DFT results

YTaN2O (Pmc21) by GGA-PBEsol (remark: without LO-TO splitting) -> top optical phonon 917 cm⁻¹
tetragonal Cr₃Rh₄ (No. 139) by GGA-PBEsol (remark: without LO-TO splitting) -> top optical phonon 335 cm⁻¹
orthorhombic MgIn₃Sn₂ (No. 65) by GGA-PBEsol (remark: without LO-TO splitting) -> top optical phonon 162 cm⁻¹
tetragonal CaLa₄Au₅ (No. 123) by GGA-PBEsol (remark: without LO-TO splitting) -> top optical phonon 179 cm⁻¹
monoclinic WMo₂Se₄Te₂ (No. 8) by PET-OMat-S+D3(BJ) (machine-learned potential) (remark: without LO-TO splitting) -> top optical phonon 322 cm⁻¹
LaPdAgSn2 (P4/nmm) by MACE-MPA-0 (machine-learned potential) (remark: without LO-TO splitting) -> top optical phonon 185 cm⁻¹
cubic WMo₂Cr (No. 216) by MACE-MPA-0 (machine-learned potential) (remark: without LO-TO splitting) -> top optical phonon 244 cm⁻¹
tetragonal SrPd₂P₄ (No. 139) by GGA-PBEsol (remark: without LO-TO splitting) -> top optical phonon 521 cm⁻¹
hexagonal TiZnGa (No. 187) by PET-OMat-S (machine-learned potential) (remark: without LO-TO splitting) -> top optical phonon 253 cm⁻¹
monoclinic Ca₂Hf₃O₈ (No. 12) by MACE-MPA-0 (machine-learned potential) (remark: without LO-TO splitting) -> top optical phonon 633 cm⁻¹
BaTiS4 (C2/c) by GGA-PBEsol (remark: without LO-TO splitting) -> top optical phonon 501 cm⁻¹
cubic TiMnRhGe (No. 216) by PET-OMat-S (machine-learned potential) (remark: without LO-TO splitting) -> top optical phonon 251 cm⁻¹
tetragonal SrRhGa₃ (No. 107) by PET-MAD-S 1.6 (machine-learned potential) (remark: without LO-TO splitting) -> top optical phonon 222 cm⁻¹
orthorhombic Zr₃GaN (No. 63) by MACE-MPA-0 (machine-learned potential) (remark: without LO-TO splitting) -> top optical phonon 431 cm⁻¹
orthorhombic IrGa₂O₆ (No. 58) by MACE-MPA-0 (machine-learned potential) (remark: without LO-TO splitting) -> top optical phonon 684 cm⁻¹
trigonal Na₂ThAs₂ (No. 164) by MACE-MPA-0 (machine-learned potential) (remark: without LO-TO splitting) -> top optical phonon 191 cm⁻¹